Simulation summary

* VP2 (space group C2/m, no. 12): r2SCAN permittivity at 633 nm (ε1) 19, permittivity at 633 nm (ε2) 16